Calculated properties

crystal  case  method  remark  O 1s binding energy (referenced to the vacuum level of the adsorbate-free surface, calibrated to one measured line) [eV]  E$_{B}$(O 1s) − E$_{B}$(substrate O 1s) [eV]  O 1s core-level shift excluding final-state screening, relative to the same line of the substrate [eV]  screening component of the substrate-referenced oxygen 1s binding-energy shift [eV]
(101) surface of α-cristobalite SiO$_{2}$ with a single-silanol density of 4.9 nm⁻²  surface O atom (bonded to H and Si, and to B of the adsorbate; donating an H bond to O; 0.1 Å below the adsorbate-free surface's top heavy atom) beside intact adsorbed BCl3, at a coverage of 0.61/nm²  r²SCAN ΔSCF on r²SCAN+rVV10 geometries  its lab check passed, but had no case like this  540.16  2.19  2.12  0.07